MgCr5S8 (I-4m2) by r2SCAN => mean phonon frequency 250 cm-1, Debye temperature of the mean phonon frequency 480 K, widest phonon gap 0 cm-1, zero point energy 46.5 meV/atom, isochoric specific heat at 298 K 0.566 J/(g K)
ZnIn$_2$Se$_2$S$_2$ (#1) by r2SCAN+rVV10 => mean phonon frequency (Zn) 144 cm-1, mean phonon frequency (In) 126 cm-1, mean phonon frequency (Se) 151 cm-1, mean phonon frequency (S) 250 cm-1
InGa3As4 (P-43m) by r2SCAN+rVV10 => mean phonon frequency (In) 132 cm-1, mean phonon frequency (Ga) 171 cm-1, mean phonon frequency (As) 184 cm-1
AgPtF6 (P-1) by r2SCAN => mean phonon frequency 279 cm-1, Debye temperature of the mean phonon frequency 535 K, widest phonon gap 153 cm-1, zero point energy 51.8 meV/atom, isochoric specific heat at 298 K 0.398 J/(g K)
SrZnSn (#194) by r2SCAN => mean phonon frequency (Sr) 96 cm-1, mean phonon frequency (Zn) 128 cm-1, mean phonon frequency (Sn) 108 cm-1
ZrB12 (Fm-3m) by r2SCAN => mean phonon frequency (Zr) 134 cm-1, mean phonon frequency (B) 681 cm-1
Ba$_3$CrHf$_2$O$_9$ (#12) by r2SCAN+U => mean phonon frequency (Ba) 113 cm-1, mean phonon frequency (Cr) 305 cm-1, mean phonon frequency (Hf) 164 cm-1, mean phonon frequency (O) 389 cm-1
GaOF (#92) by r2SCAN => mean phonon frequency (Ga) 247 cm-1, mean phonon frequency (O) 518 cm-1, mean phonon frequency (F) 308 cm-1
calcite-type VBO$_3$ (#167) by r2SCAN+U => mean phonon frequency (V) 299 cm-1, mean phonon frequency (B) 886 cm-1, mean phonon frequency (O) 533 cm-1
Bi$_3$Se$_4$Br (#12) by r2SCAN+rVV10 => mean phonon frequency (Bi) 75 cm-1, mean phonon frequency (Se) 134 cm-1, mean phonon frequency (Br) 79 cm-1
ZrTiS4 (C2/m) by r2SCAN+rVV10 => mean phonon frequency (Zr) 152 cm-1, mean phonon frequency (Ti) 184 cm-1, mean phonon frequency (S) 251 cm-1
SrWON$_2$ (#29) by r2SCAN => mean phonon frequency (Sr) 133 cm-1, mean phonon frequency (W) 188 cm-1, mean phonon frequency (O) 393 cm-1, mean phonon frequency (N) 532 cm-1